Compound	Symmetry	Case	Theory	Remark	Result	measured
MnBi<sub>2</sub>GeS<sub>6</sub>	R3	-	AM05	not the ground state; doubtful: the moment doesn't fit the electron count, so bands are partly filled on this k-mesh	largest single-site spin moment (m<sub>max</sub>) 2.995 μ_B	-
Ti<sub>2</sub>Ge	P6<sub>3</sub>/mmc	(11-20) surface plane, 13.4 Å thick layer	HSE	doubtful: it includes the strain energy of another functional's geometry	surface energy γ 1.9 J m-2	-
Cu2InBi2Se2O4	I4/mmm	Sn substituting for Bi, 1 in 8	r²SCAN+rVV10	-	ΔE<sub>sub</sub> 0.0 eV	-
LaSi	Cmcm	-	MACE-MPA-0 (machine-learned potential)	-	E<sub>f</sub> -0.8 eV atom⁻¹	LaSi (Pnma): formation enthalpy -130 kJ/mol (298 K)
In<sub>6</sub>PAs<sub>5</sub>	R3	neutral interstitial oxygen atom, 24-atom supercell, elemental reference states	HSE	-	formation enthalpy -1.2 eV	-
ScTaN<sub>2</sub>	P6<sub>3</sub>/mmc	antimony dopant on a scandium site, 1-in-8 replacement	r²SCAN	-	density of states within about 0.4 eV of the Fermi energy 0.043 states/eV per atom	-
ZnTe	F-43m	vanadium dopant on a zinc site, x_V = 25%	revM06	-	net magnetic moment of the simulation cell (spin only) 3 μ_B; largest single-site spin moment (m<sub>max</sub>) 2.681 μ_B	-
NaH<sub>4</sub>O<sub>2</sub>I	P-1	tellurium dopant on an iodine site, 1-in-6 replacement	DD-RSH-CAM	doubtful	calculated maximum gap around the Fermi energy 3.510 eV	-
B<sub>2</sub>NP	Pmc2<sub>1</sub>	-	rev-vdW-DF2	-	calculated maximum gap around the Fermi energy 1.045 eV; calculated occupied-unoccupied gap 1.045 eV	-
Ga<sub>6</sub>As<sub>5</sub>Sb	P3m1	neutral interstitial oxygen atom, 36-atom host supercell	HSE	-	calculated maximum gap around the Fermi energy 0.594 eV; calculated occupied-unoccupied gap 0.594 eV	-
Sr<sub>2</sub>TiCrO<sub>6</sub>	Fm-3m	sulfur dopant on an oxygen site, 1-in-24 replacement	HSEsol	-	net magnetic moment of the simulation cell (spin only) 8 μ_B; largest single-site spin moment (m<sub>max</sub>) 1.780 μ_B	-
AgCu2SbSe4	I-42m	Au substituting for Ag, 1 in 4	r²SCAN	-	density of states within about 0.4 eV of the Fermi energy 0.256 states/eV per atom	-
Ti<sub>5</sub>Nb	Amm2	(010) surface plane, 9.8 Å thick layer	HSE	-	density of states within about 0.2 eV of the Fermi energy 0.704 states/eV per atom	-
S	C2/c	-	SevenNet-0+D3(BJ) (machine-learned potential)	-	isotropic shear modulus μ (Hill approximation) 3.52 GPa; E<sub>VRH</sub> 9.57 GPa; Hill-averaged Poisson ratio 0.361	S (Fddd): Young's modulus 19.5 GPa; S (amorphous, glassy): Poisson's ratio 0.379 (273 K); S (orthorhombic, Fddd): shear modulus 5.3 GPa (single crystal, 298 K, isotropic average)
Rb<sub>2</sub>PdF<sub>2</sub>Cl<sub>2</sub>	Pmm2	neutral fluorine vacancy, 28-atom host supercell	DD-r²SCANH	doubtful	calculated maximum gap around the Fermi energy 4.722 eV	-
LaRu2Ge2	I4/mmm	(100) surface, 8.5 Å film	GGA-PBEsol	-	surface energy γ 2.0 J m-2	-